First-principles data

Formula  Symmetry  Case  Theory  Remark  Result
Ti3Cr2  R-3m  -  MACE-MPA-0 (machine-learned potential)  -  elastic stiffness constant C44 51.66 GPa; Hill-averaged Poisson ratio 0.345; longitudinal wave velocity of the polycrystalline aggregate 5.847 km s⁻¹; aggregate shear-wave velocity VS 2.847 km s⁻¹; Debye temperature from elastic wave velocities 390.1 K
W2NbGe2  P4/mbm  -  PBEsol  -  elastic stiffness constant C33 295.2 GPa; elastic stiffness constant C44 128.6 GPa; Hill-averaged Poisson ratio 0.350; longitudinal wave velocity of the polycrystalline aggregate 4.931 km s⁻¹; aggregate shear-wave velocity VS 2.366 km s⁻¹; Debye temperature from elastic wave velocities 316.7 K
La3Mg4Y  P4/mmm  -  PBEsol  without LO-TO splitting  highest optical phonon frequency at Γ 215 cm-1
NiPtAuZn  P4/mmm  spins ferromagnetic  PBEsol  -  theoretical bandgap 0.00 eV
YInS2  R-3m  -  HSE06  -  theoretical bandgap 1.56 eV
Ru3Pt2Ag  Cm  +0.5% biaxial strain in the (001) plane  PBEsol  -  volume 14.5 A^3/atom
Li4Sr4Bi3Sb  I4mm  +1.5% uniaxial strain along [100], other dimensions held  BLYP+D3(BJ)  doubtful  hole effective mass (harmonic mean over directions) 0.198 m_0
scheelite-type YVO4  I41/a  -  revTPSS  doubtful  electron effective mass 2.98 m_0
ScFeO3  P4mm  -  HSE06+BSE  -  binding energy of the first direct exciton 0.728 eV; optical gap (lowest bright exciton) 3.361 eV; R at 589 nm 14.60 %; real refractive index (589 nm) 2.237
MgHg2S3  Cc  -  HSE06  -  theoretical minimum direct band gap 1.639 eV; hole effective mass (harmonic mean over directions) 0.380 m_0
SrCdS2O8  R-3  -  HSE06  -  theoretical bandgap 6.48 eV
Mg2Sc6O  Fm-3m  at 4.5 GPa  LDA  -  DOS near EF (about ±0.2 eV) 1.021 states/eV per atom
Cr3B4  Immm  at 4 GPa  rSCAN  -  DOS near EF (about ±0.2 eV) 0.597 states/eV per atom
MnAsSiO  Pmma  -  HSE06  not the ground state  DOS near EF (about ±0.2 eV) 0.187 states/eV per atom; spin polarization near EF -11.08 %; largest single-site spin moment (m_max) 4.215 μB
NbWMoS6  P3m1  +3% uniaxial strain along [11-20]  HSE06+D3(BJ)  -  DOS near EF (about ±0.2 eV) 0.226 states/eV per atom; E(ε) − E(0) 9.756 meV atom⁻¹; uniaxial normal stress (compression negative) 6.145 GPa
ZrTiSe4  P2/m  -3% uniaxial strain along [010]  PBEsol+DMFT  -  theoretical bandgap 0.00 eV